{"compound": "Sc2BiO2(102)", "space_group": "I4/mmm, no. 139", "method": "r²SCAN", "work function [eV]": 3.6}
{"compound": "Mo3Si4", "space_group": "I4/mmm", "system": "(103) surface", "method": "r²SCAN", "work function [eV]": 4.9}